First-principles data

According to LDA+U, trigonal BaMn2F6 in P-31m has a maximum spin magnetic moment on a single atom of 4.544 μ_B.